rocksalt NbC (0 0 1) surface, 9.0 Å film / PBE / electronic DOS in a window of about ±0.2 eV centered on the Fermi energy 0.404 states/eV per atom
Ag2ReTcO8 (I-4) / PBE / volume per atom 15 A^3/atom
InGaZnO4 (R3m), Ga-site Cd, 1 in 4 / PET-OMat-S (machine-learned potential) / substitution energy 3.5 eV
WMo3SSe7 (Cm), sheet, 2 layers / PBE (remark: doubtful) / EA 4.0 eV
LiAlAs2O7 (C2) / PBE / calculated max. energy gap near EF 3.049 eV / calculated ε(lowest unoccupied) − ε(highest occupied) 3.049 eV
GaSe, neutral Se-on-Ga antisite in a sheet, 64-atom cell / LDA / cell spin magnetic moment 1 Bohr magnetons / largest atomic spin magnetic moment 0.397 Bohr magnetons
wurtzite InAs (10-10) surface, 7.4 Å film / PBEsol / surface energy per unit area 0.5 J/m^2; vs experiment: InAs (F-43m): surface energy 0.43 J/m² (single crystal, (110) face, indentation)
chalcopyrite MgSiN2 (1 1 0) surface, 9.8 Å film / PBEsol / valence band maximum below the vacuum level 5.4 eV
In2GaAlO6 (R3), neutral In-site vacancy (site 1 of 2), 40-atom cell / AM05 / cell spin magnetic moment 3 Bohr magnetons / largest atomic spin magnetic moment 0.454 Bohr magnetons
MnNiTe2 (R3m), sheet, 2 layers / rev-vdW-DF2 / electronic DOS in a window of about ±0.2 eV centered on the Fermi energy 0.494 states/eV per atom / spin polarisation in the vicinity of the Fermi level 34.66 % / largest atomic spin magnetic moment 3.287 Bohr magnetons
CsCl-type LiPd, Pd-site Pt, 1 in 16 / PBEsol / substitution energy -0.1 eV
Mg3MnTe4 (P-4m2), neutral Te vacancy (next to 4 Mg), 32-atom cell / LDA / cell spin magnetic moment 0.000 Bohr magnetons / largest atomic spin magnetic moment 4.447 Bohr magnetons